Simulation summary

## Hf2Pb (space group I4/mcm)
r2SCAN results
volume per atom: 23 Å^3/atom

## Mo3S6Te2Ti (space group P3m1), under biaxial strain of +1.6% in the (0001) plane
r2SCAN results
density of electronic states g(E) within roughly 0.4 eV on either side of the Fermi level: 0.235 states/eV per atom

## ordered Pd2Al1.5Ga1.5 (space group Pm), Pm chemical order, 50% hetero-pairs
PET-OMAD-S (machine-learned potential) results
volume per atom: 16 Å^3/atom

## ScGe2 (space group C2/m)
LDA results
density of electronic states g(E) within roughly 0.2 eV on either side of the Fermi level: 0.335 states/eV per atom

## BaSr2FeO5 (space group Immm), spins alternating (110) planes
WC results
remark: doubtful
net magnetic moment μ: 0.0 μB per atom

## CaCu3Si2 (space group P63/mmc)
SevenNet-0 (machine-learned potential) results
formation energy per atom: -0.3 eV per atom

## BaTiAs2O8 (space group P-3)
HSE06 results
volume per atom: 15 Å^3/atom

## CaCd2P2 (space group P-3m1), under biaxial strain of -1% in the (0001) plane
LDA results
elastic strain energy: 2.196 meV per atom
half-trace of the in-plane stress tensor (compression negative): -1.671 GPa